3R-NbSe$_2$ (R3m) | r2SCAN+rVV10 | crystal density: 6.17 g/cm³ | energy above the lowest-energy combination of other phases: -47 meV atom⁻¹ | atomization energy per atom: 5.07 eV/atom | density of states at the Fermi energy: 0.36 per eV per atom; vs measured: NbSe2 (hexagonal, P63/mmc): density 6.3 g/cm³ (298 K)
MgGa$_2$SiN$_4$ (Pmn2$_1$) | DFT (r2SCAN) | crystal density: 4.68 g/cm³ | energy above the lowest-energy combination of other phases: 6 meV atom⁻¹ | atomization energy per atom: 4.89 eV/atom
Ba$_{16}$LaMn$_7$O$_{32}$ (C2/m) | r2SCAN+U | crystal density: 6.28 g/cm³ | energy above the lowest-energy combination of other phases: 36 meV atom⁻¹
Zn2GeTe4 (I-4) | r2SCAN+rVV10 | crystal density: 5.72 g/cm³ | energy above the lowest-energy combination of other phases: 15 meV atom⁻¹ | atomization energy per atom: 2.80 eV/atom
Ce2Ni3Ru3B4 (P2/m) | DFT (r2SCAN) | crystal density: 9.12 g/cm³ | energy above the lowest-energy combination of other phases: 7 meV atom⁻¹ | atomization energy per atom: 6.01 eV/atom | density of states at the Fermi energy: 0.45 per eV per atom
LaSbS3 (P21/c) | r2SCAN+D4 | crystal density: 4.20 g/cm³ | energy above the lowest-energy combination of other phases: 53 meV atom⁻¹
TiNi (P4/mmm), NM calculation | DFT (r2SCAN) | crystal density: 6.62 g/cm³ | atomization energy per atom: 5.01 eV/atom | density of states at the Fermi energy: 1.064 per eV per atom; vs measured: TiNi (phase not stated): density 6.45 g/cm³ (55-Nitinol, near-equiatomic)
chalcopyrite LiInS$_2$ (I-42d) | r2SCAN+rVV10 | crystal density: 3.44 g/cm³ | energy above the lowest-energy combination of other phases: -46 meV atom⁻¹ | atomization energy per atom: 3.73 eV/atom; vs measured: LiInS2 (Pna21): density 3.52 g/cm³ (single crystal, as-grown, yellowish)
Ca$_2$Au$_3$ (Immm) | DFT (r2SCAN) | crystal density: 9.65 g/cm³ | energy above the lowest-energy combination of other phases: 12 meV atom⁻¹ | atomization energy per atom: 3.69 eV/atom | density of states at the Fermi energy: 0.38 per eV per atom
ZrGeTe (P4/nmm) | DFT (LDA) | crystal density: 7.83 g/cm³ | energy above the lowest-energy combination of other phases: -85 meV atom⁻¹ | density of states at the Fermi energy: 0.22 per eV per atom; vs measured: density 7.66 g/cm³ (tetragonal, X-ray density)
RbScO$_2$ (R-3m) | DFT (r2SCAN) | crystal density: 4.60 g/cm³ | energy above the lowest-energy combination of other phases: -24 meV atom⁻¹ | atomization energy per atom: 5.55 eV/atom
LaIn$_3$S$_6$ (P2$_1$/m) | DFT (r2SCAN) | crystal density: 4.96 g/cm³ | energy above the lowest-energy combination of other phases: 31 meV atom⁻¹ | atomization energy per atom: 4.05 eV/atom; vs measured: LaIn3S6 (orthorhombic, Pbam): density 4.1 g/cm³ (directly measured density)
TaCuGe2 (P4/nmm) | r2SCAN+rVV10 | crystal density: 10.85 g/cm³ | energy above the lowest-energy combination of other phases: 11 meV atom⁻¹ | atomization energy per atom: 5.33 eV/atom | density of states at the Fermi energy: 0.23 per eV per atom
MoSbOF$_9$ (P-1), NM calculation | r2SCAN+rVV10 | crystal density: 3.97 g/cm³ | atomization energy per atom: 4.18 eV/atom
BaPdSi (P2$_1$3) | MS2 | crystal density: 6.07 g/cm³ | density of states at the Fermi energy: 0.23 per eV per atom
Cs3GaSe3 (P21/c) | DFT (r2SCAN) | crystal density: 4.31 g/cm³ | energy above the lowest-energy combination of other phases: -19 meV atom⁻¹ | atomization energy per atom: 3.08 eV/atom
CuSn2Sb3 (Cc) | DFT (r2SCAN) | crystal density: 5.81 g/cm³ | energy above the lowest-energy combination of other phases: 19 meV atom⁻¹ | atomization energy per atom: 3.00 eV/atom | density of states at the Fermi energy: 0.05 per eV per atom
Mg$_3$MoO$_6$ (R3) | r2SCAN+rVV10 | crystal density: 4.24 g/cm³ | energy above the lowest-energy combination of other phases: 43 meV atom⁻¹ | atomization energy per atom: 5.54 eV/atom
Y$_3$RuCu$_2$ (P-3m1) | DFT (r2SCAN) | crystal density: 6.74 g/cm³ | energy above the lowest-energy combination of other phases: 12 meV atom⁻¹ | atomization energy per atom: 4.69 eV/atom | density of states at the Fermi energy: 0.66 per eV per atom
CaGeSe$_2$ (Pm) | r2SCAN+rVV10 | crystal density: 4.49 g/cm³ | energy above the lowest-energy combination of other phases: 37 meV atom⁻¹ | atomization energy per atom: 4.17 eV/atom
Cu$_2$GeSeS$_2$ (Imm2) | r2SCAN+rVV10 | crystal density: 4.97 g/cm³ | energy above the lowest-energy combination of other phases: 2 meV atom⁻¹ | atomization energy per atom: 3.91 eV/atom
TaSe (R-3m) | r2SCAN+rVV10 | crystal density: 10.27 g/cm³ | energy above the lowest-energy combination of other phases: 62 meV atom⁻¹ | atomization energy per atom: 6.21 eV/atom | density of states at the Fermi energy: 0.34 per eV per atom
ZrReFe (Amm2) | DFT (r2SCAN) | crystal density: 11.37 g/cm³ | energy above the lowest-energy combination of other phases: 21 meV atom⁻¹ | atomization energy per atom: 6.26 eV/atom | density of states at the Fermi energy: 0.63 per eV per atom
CdZn2O3 (Cmc21) | DFT (r2SCAN) | crystal density: 6.15 g/cm³ | energy above the lowest-energy combination of other phases: 25 meV atom⁻¹ | atomization energy per atom: 3.57 eV/atom